Within PBEsol, AlInPAs (P3m1, #156) (+1.5% shear strain between [1-100] and [0001]) (remark: doubtful) is found to have a relative permittivity εr (electronic contribution, averaged over directions) of 10.35 and an isotropically averaged refractive index n(λ → ∞) of 3.217.

Sr2ThCu2S5 (C2/m) was studied in SG4 (remark: without LO-TO splitting), where its ω_max(Γ) equals 350 cm⁻¹.

Within r2SCAN, Al2GaAs2P (Cm, #8) is found to have a formation energy per atom of -0.6 eV atom⁻¹.

Within OFR2, CuNi4Al5 (P4/mmm) is found to have a volume of 12 Å³/atom.

Within rMS-RPBEl, W2Ta2CN3 (Pm, #6) is found to have a calculated VBM–CBM gap of 0.0 eV.

Rb4SSe (P4/mmm) was studied in PBEsol, where its frequency of the lowest Γ-point optical mode (negative values denote imaginary frequencies) equals 48.07 cm⁻¹, its relative permittivity εr (electronic contribution, averaged over directions) equals 3.345 and its isotropically averaged refractive index n(λ → ∞) equals 1.829.

Within r2SCAN, Zr2HfN2 (Immm, #71) is found to have an electron-phonon coupling parameter of 0.732 and a mean free path of electrons at 300 K of 4.266 nm.

AlIn3As4 (P-4m2, #115) was studied in PBEsol (remark: doubtful: the gap is so narrow that the bands may be crossed or inverted), where its calculated smallest direct gap equals 0.098 eV.